When molybdenum monoarsenide in P6_3/mmc is calculated with GGA-PBE, the near-Fermi-level density of states (DOS, window half-width ≈ 0.2 eV) is 0.503 states/eV per atom. When beta-SrCN2 in R-3m is calculated with GGA-PBEsol, the lowest q = 0 optical phonon frequency ν_opt (minus sign if imaginary) is 202.9 cm^-1. When Ni3Al4 in C2/m (-1% [010] uniaxial strain) is calculated with GGA-PBEsol, the maximum first-shell bond length around aluminum is 2.483 Å. When cesium hexabromoselenate in Fm-3m is calculated with GGA-PBEsol, the calculated smallest valence-to-conduction band gap at the same k-point is 2.054 eV. We ran MACE-MPA-0 (machine-learned potential) on Li4MoRu3P4 in Amm2 and found that its enthalpy of formation is -0.59 eV per atom. When Ti4Pt3NiGe4 in R3m is calculated with optB88-vdW, the directional harmonic mean hole mass ⟨1/m_h*⟩⁻¹ is 0.811 m_0. When ordered Mg0.25Zn0.75O in Cm (under biaxial strain of +3% in the (001) plane) is calculated with rigid-ion Morse (force field), the V/N is 12.0 Å³/atom. When HgSnSTe in R3m is calculated with MACE-MPA-0 (machine-learned potential), the V/N is 27.0 Å³/atom.